First-principles data

According to HSE06 on r²SCAN geometries, an O atom (bonded to 3 In at 2.09 to 2.14 Å) in InGaZnO4 in a low-density amorphous state at 5.24 g/cm³ (melt-quench model no. 5, without defects) (remark: such values missed their lab check; a learned potential made the glass) has a quadrupole coupling C_Q of ¹⁷O of 6.63 MHz.
At the transition-state theory on rev-vdW-DF2//r²SCAN+rVV10 level, the reaction O-H* + MoCl5 → O-MoCl4* + HCl at a full inhibitor layer of bis(dimethylamino)dimethylsilane (bound by SiMe2(NMe2)2 + H* → SiC4H12N* + C2H7N; 1.4 per nm²) on Cu2O(100) with 5.6 bridging OH per 100 Å² (model for the native oxide on copper) (at a gas pressure of 10 Pa, in a 1.43 nm² simulation cell) (remark: not checked against measurements; an unconfirmed saddle; with estimated vibrations) shows a log10 of the net rate per site in s⁻¹, ignoring competing reactions (250 °C) of 4.1, a log10 of the net rate per site in s⁻¹, ignoring competing reactions (400 °C) of 4.1 and a log10 of the net rate per site in s⁻¹, ignoring competing reactions (550 °C) of 4.0.